First-principles data

NiCu4Al2 (R-3m) was studied in SG4, where its density of states within about 0.2 eV of the Fermi level equals 0.374 states/eV per atom.
Within PBEsol, TaPt2 (Fd-3m) (at the lattice parameters of TaCo2) is found to have a density of states within about 0.2 eV of the Fermi level of 0.643 states/eV per atom, a shear modulus (Hill average) of 353.8 GPa, a Young's modulus (Hill average) of 941.1 GPa, an elastic constant C11 of 1258 GPa, an elastic constant C12 of 755.2 GPa and an elastic constant C44 of 444.9 GPa.
Ti2Fe3Al (P4/mmm) was studied in PBEsol, where its density of states within about 0.2 eV of the Fermi level equals 0.961 states/eV per atom.
Ni4Co2AuIn3 (Pm) ((001) biaxial strain, ε = +1.5%) was studied in PBEsol, where its density of states within about 0.2 eV of the Fermi level equals 1.097 states/eV per atom, its spin polarisation near the Fermi level equals -53.69 %, its largest spin moment on one atom equals 1.868 μB, its energy relative to the unstrained cell equals 2.522 meV/atom and its mean in-plane stress, positive in tension equals 1.718 GPa.
Sn3InN (Pm-3m) was studied in r2SCAN, where its density of states within about 0.2 eV of the Fermi level equals 0.488 states/eV per atom.
Within HISS, ScRe5 (C2/m) is found to have a density of states within about 0.2 eV of the Fermi level of 0.546 states/eV per atom.
Within vdW-DF-cx, AgNi2AlTe4 (I-42m) (on the lattice of AgZn2AlTe4) is found to have a density of states within about 0.2 eV of the Fermi level of 0.804 states/eV per atom.
Within HSE06, UReB3 (P6_3/mmc) (under biaxial strain of +3.6% in the (0001) plane, other dimensions fixed) is found to have a density of states within about 0.2 eV of the Fermi level of 0.240 states/eV per atom, an energy relative to the unstrained cell of 59.82 meV/atom and a mean in-plane stress, positive in tension of 22.21 GPa.
InAl3N2P2 (P3m1) was studied in PBEsol, where its density of states within about 0.2 eV of the Fermi level equals 0.086 states/eV per atom.
Within r2SCAN, Ta5WMn4 (P4/mmm) (at p = 12 GPa) is found to have a density of states within about 0.2 eV of the Fermi level of 0.464 states/eV per atom.
Within HSE12s, V4ZnC2As (P-6m2) (under uniaxial strain of -0.75% in the [11-20] direction) is found to have a density of states within about 0.2 eV of the Fermi level of 0.398 states/eV per atom, an energy relative to the unstrained cell of 0.657 meV/atom and a uniaxial stress, positive in tension of -2.555 GPa.
AuSi4Sb2 (C2/m) ((001) biaxial strain, ε = +1%) was studied in r2SCAN, where its density of states within about 0.2 eV of the Fermi level equals 0.315 states/eV per atom, its energy relative to the unstrained cell equals 2.033 meV/atom and its mean in-plane stress, positive in tension equals 1.484 GPa.
Ag2In5 (C2/m) was studied in r2SCAN, where its density of states within about 0.2 eV of the Fermi level equals 0.391 states/eV per atom.
AgRh2CoAl4 (R-3m) was studied in PBEsol, where its density of states within about 0.2 eV of the Fermi level equals 0.525 states/eV per atom.
Within SOGGA, CeCoNiSb2 (P4/nmm) (at the lattice parameters of CeCoNiAs2) is found to have a density of states within about 0.2 eV of the Fermi level of 0.650 states/eV per atom.
Pt2NiSi2 (P3m1) was studied in LAK, where its density of states within about 0.2 eV of the Fermi level equals 0.596 states/eV per atom.